DFT results

compound	symmetry	functional	calculated minimum direct band gap [eV]
Na5InS4	P2_1/m	DFT (r2SCAN)	2.60